First-principles data

compound & symmetry & case & functional & remark & result \\
\hline
isolated neutral Li–In diatomic system & - & lowest electronic state found, relative to the separated-atom limit & scalar-relativistic CCSD(T) & not checked against measurements & pair potential V(r) at r = 0.8 Å 79.47 eV; pair potential V(r) at r = 0.9 Å 50.67 eV; pair potential V(r) at r = 1 Å 33.00 eV; pair potential V(r) at r = 1.1 Å 22.03 eV; pair potential V(r) at r = 1.2 Å 15.08 eV; pair potential V(r) at r = 1.3 Å 10.51 eV \\
polar orthorhombic (Pca21) ZrO2 with Y on 6.25% of the cation sites and compensating vacancies on 1.56% of the O sites & - & (001) film at 0% biaxial strain, one quasi-random Zr30Y2O63 cell & LDA & not checked against measurements & calculated energy band gap (counting any defect levels) 3.31 eV \\
unsupported ultrathin film of rutile-phase TiO$_2$ (P42/mnm) consisting of 12 cation planes parallel to (001) & - & pristine surface & r2SCAN+rVV10 & not checked against measurements & CN_eff (cation layer 1 from the surface, two-face average) 3.9; CN_eff (cation layer 2 from the surface, two-face average) 4.9; CN_eff (cation layer 3 from the surface, two-face average) 5.3; CN_eff (cation layer 4 from the surface, two-face average) 5.5; CN_eff (cation layer 5 from the surface, two-face average) 5.6; CN_eff (cation layer 6 from the surface, two-face average) 5.6 \\
Ge dangling bond (backed by three Ge) with added H near the interface of nitrided GeO2 on Ge(001) & - & z = 0.9 Å into Ge, with z = 0 at interface 1 & r2SCAN & one site in one model; a lower structure may be missing; not checked against measurements & BE w.r.t. interstitial H at 7.2 Å into Ge (BE > 0 if bound, E$_F$ = E$_{VBM}$ of Ge) 1.87 eV; E$_{bind}$ w.r.t. interstitial H lying 7.2 Å into the Ge (mid-gap Fermi energy in Ge, positive for exothermic binding) 1.87 eV; energy released on capture of an interstitial H atom from 7.2 Å inside the Ge (E$_C$ − E$_F$ = 0 in Ge) 1.69 eV \\
hydroxylated m-HfO$_2$($\bar{1}$11) with terminal and bridging OH coverages of 2.3 and 2.3 nm⁻² & - & C atom (bonded to 2 H and 2 C; one of 2 alike) of intact adsorbed BuSH, adsorbate coverage of 0.76 per nm² & PBEsol ΔSCF on r2SCAN+rVV10 geometries & not checked against measurements & core-level C 1s binding-energy shift (relative to C bonded to 2 H and 2 C in gaseous BuSH, 1.52 and 1.53 Å from its heavy neighbours) -0.88 eV \\
isolated neutral Cr–Cs diatomic system & - & lowest electronic state found, relative to the separated-atom limit & scalar-relativistic MP2 & not checked against measurements & pair potential V(r) at r = 0.4 Å 3936.5 eV; pair potential V(r) at r = 0.45 Å 2839.9 eV; pair potential V(r) at r = 0.5 Å 2052.2 eV; pair potential V(r) at r = 0.6 Å 1111.4 eV; pair potential V(r) at r = 0.7 Å 653.3 eV; pair potential V(r) at r = 0.8 Å 410.3 eV \\
MoO$_2$Br* → MoOBr* + O* on Mo(321) & - & - & r2SCAN+rVV10//rev-vdW-DF2 & this method puts whole depositions too far uphill & reaction energy at infinite separation of the adsorbed species -0.49 eV \\
ordinary oxygen site in the vicinity of the interface of amorphous Al$_2$O$_3$ on amorphous In$_3$GaZn$_2$O$_8$ & - & 0.6 Å into the amorphous In3GaZn2O8 from interface 2, total charge +1, reaction: O-H → H on another O, sought towards the channel's middle & HSE06 + transition-state theory with a kT/h prefactor & one path at one site in one model; not checked against measurements & log10(k$_{reverse}$ [s⁻¹]) at 125 °C, incl. ZPE 5.8; log10(k$_{reverse}$ [s⁻¹]) at 400 °C, incl. ZPE 9.0 \\
cubic Ge & No. 227 & γ-line for a rigid shift of 1/6[11$\bar{2}$] on the (111) plane, glide set, biaxially stretched by 2% parallel to the slip plane & HSE06 on r2SCAN geometries & not checked against measurements & unstable stacking-fault energy, relaxed only along the normal 1602 mJ/m²; generalized stacking fault energy (GSFE) at the end of the slip path, relaxed only normal to the fault plane 73.0 mJ/m² \\
an isolated pair of neutral F and La atoms & - & lowest electronic state found, positive if the La end is positive & scalar-relativistic r2SCAN & - & electric dipole moment at an internuclear distance of 0.6 Å 3.86 D; electric dipole moment at an internuclear distance of 0.7 Å 4.57 D; electric dipole moment at an internuclear distance of 0.8 Å 2.82 D; electric dipole moment at an internuclear distance of 0.9 Å 1.25 D; electric dipole moment at an internuclear distance of 1 Å -0.66 D; electric dipole moment at an internuclear distance of 1.1 Å -1.76 D \\
amorphous In-Ga-Zn-O (In:Ga:Zn = 1:1:4) & - & In atom (neighbours O at 2.05, 2.06, 2.18, 2.19 and 2.30 Å; nearest metal Zn at 3.07 Å; 3.55 Å from the defect) at interstitial H (charge 0; as H on metal; nearest metals Zn at 1.7 Å, Zn at 2.0 Å, Zn at 3.0 Å, Zn at 3.2 Å and In at 3.3 Å) & HSE06 on r2SCAN geometries & a learned potential made the glass; the structure isn't a minimum in HSE06; this method's Ga and In couplings were 30 to 70% too small in two measured radicals; the isotropic part lacks core polarization; this form is never the stable one in HSE06 & a$_{iso}$(¹¹⁵In) -20.3 MHz; ¹¹⁵In hyperfine interaction along the principal axis of weakest coupling -19.7 MHz; principal value of A(¹¹⁵In) with the second-largest magnitude -20.5 MHz; principal value of A(¹¹⁵In) with the largest magnitude -20.7 MHz \\
bare W(110) & - & reaction MoF6 → MoF5* + F* at a full inhibitor layer of bis(dimethylamino)dimethylsilane (bound by SiMe2(NMe2)2 → SiC4H12N* + C2H6N*; 1.3 per nm²), 1.48 nm² cell & r2SCAN+rVV10 & not checked against measurements; other bonds change too; the inhibitors move aside, over an unknown barrier & E(adsorbed products) − E(separated reactants) -4.50 eV \\
bixbyite In$_2$O$_3$ & - & substitutional Cu on the In site (Cu$_{In}$), In site with 6 O ligands, mean bond length 2.18 Å, net spin moment 3 μB when the charge is +1 and 2 μB when it is 0 & HSE06 & the spin is unsure; such energies were too low in their lab check & vertical emission energy for recombination of a conduction band electron with the defect in charge state +1 1.26 eV \\
gaseous SiFBr & - & name: bromofluorosilylene & r2SCAN-D4//ωB97X-D3(BJ) & this method's mean absolute error is over its lab check's limit & IP_vert 9.97 eV \\
CaCd2 & Imma & r2SCAN structure, axes a < b < c & HSE06 + Boltzmann transport with a constant relaxation time & the same calculation in r2SCAN missed its lab check on Hall coefficients for a constant mean free path; a component's sign depends on the scattering that is assumed & normal Hall coefficient at 295 K (low field along a, negative for n-type conduction) -0.181 ×10⁻¹⁰ m³/C; ordinary low-field Hall coefficient R$_H$ for B ∥ b at 295 K (negative for electrons) 2.34 ×10⁻¹⁰ m³/C; low-field ordinary Hall coeff. (295 K, B ∥ c, n-type negative) 0.371 ×10⁻¹⁰ m³/C; direction-averaged ordinary low-field Hall coefficient R$_H$ at 295 K (negative for electrons) 0.843 ×10⁻¹⁰ m³/C \\
Cl-capped silicon (100)-(2×1) surface, one Cl on each atom of the dimers & - & reaction Si2H6 → SiH2(SiH3)* + H* (opening one of the surface's Si-Si bonds), slab cell with a surface area of 1.18 nm² & ωB97M-V//r2SCAN+rVV10 & r2SCAN+rVV10 missed its lab check on barriers; a higher saddle may lie on the way; a lower, reacted state exists & transition-state energy relative to the adsorbed state 2.31 eV \\